Computed values

According to PBEsol, MgHg2CoO4 in Cm has a mass per unit volume of 8.169 g/cm3, an avg. NN distance rNN of 2.012 Å, a unit-cell edge length a of 5.712 Å, a b-axis length of 3.333 Å, a lattice constant c of 11.71 Å and a lattice parameter β (conventional cell) of 90.33 °.